Calculated properties

Compound  Symmetry  System  lab value  Method  Calculated LDA band gap [eV]
Sc₂Ir₅AlB₂  P4/mbm, no. 127  compare: elements  -  DFT-LDA  0.00
dilithium oxide  Fm3̄m, no. 225  compare: elements  band gap = 8.0 eV (single crystal)  DFT-LDA  4.96